Simulation summary

- Ca2MnO6Sb (space group C2/m): HSE06 (remark: not the ground state) calculated widest band gap in the vicinity of the Fermi level 2.583 eV, calculated HOMO-LUMO gap 2.583 eV, largest atomic spin magnetic moment 3.486 μ_B
- InN7Sc4Y2 (space group C2/m): DD-RSH-CAM calculated widest band gap in the vicinity of the Fermi level 1.693 eV, calculated HOMO-LUMO gap 1.693 eV
- Cd8S2Se5Te (space group Cm), neutral V_Se (site 2 of 5), 32-atom cell: N12 calculated widest band gap in the vicinity of the Fermi level 0.742 eV, calculated HOMO-LUMO gap 0.742 eV
- Na2PdH4 (space group I4/mmm): r2SCANh calculated widest band gap in the vicinity of the Fermi level 3.242 eV, calculated HOMO-LUMO gap 3.242 eV
- Ba2Bi2O7 (space group Imma): TM calculated widest band gap in the vicinity of the Fermi level 0.392 eV, calculated HOMO-LUMO gap 0.392 eV
- In2Ga2SSe3 (space group Pm), neutral Ga vacancy (next to 1 Ga, 2 S and 1 Se), 32-atom cell: DD-RSH-CAM (remark: doubtful: the moment doesn't fit the electron count, so bands are partly filled on this k-mesh) calculated widest band gap in the vicinity of the Fermi level 0.953 eV, calculated HOMO-LUMO gap 0.000 eV, total magnetic moment per cell 0.750 μ_B, largest atomic spin magnetic moment 0.135 μ_B
- Al4O7Sr (space group C2/c), Hf_Sr, 1 in 4: TM (remark: doubtful: the moment doesn't fit the electron count, so bands are partly filled on this k-mesh) calculated widest band gap in the vicinity of the Fermi level 3.214 eV, calculated HOMO-LUMO gap 0.000 eV; vs experiment: Al4O7Sr (C2/c): optical gap 5.11 eV (powder, doped with 15% Dy3+, combustion synthesis, UV absorption)
- Cs2Pt2NiSe4 (space group Fmmm): DD-RSH-CAM calculated widest band gap in the vicinity of the Fermi level 2.538 eV, calculated HOMO-LUMO gap 2.538 eV
- Cd2SnTe5Zn2 (space group Cm), neutral V_Te (next to 2 Zn), 30-atom cell: OFR2 calculated widest band gap in the vicinity of the Fermi level 0.546 eV, calculated HOMO-LUMO gap 0.546 eV
- Cd2Hg2PbSe5 (space group P1), neutral V_Cd (site 1 of 2), 30-atom cell: HSE06 calculated widest band gap in the vicinity of the Fermi level 1.159 eV, calculated HOMO-LUMO gap 0.282 eV
- benitoite-type BaO9Si4, Nb_Si (6-fold site), 1 in 8: r2SCAN (remark: doubtful: the run may have ended in a false, metastable or unconverged electronic or spin state) calculated widest band gap in the vicinity of the Fermi level 3.792 eV, calculated HOMO-LUMO gap 0.000 eV
- GaIn6N7 (space group I-4m2), Al_In (site 3 of 3), 8.33% Al: HSE06 calculated widest band gap in the vicinity of the Fermi level 0.987 eV, calculated HOMO-LUMO gap 0.987 eV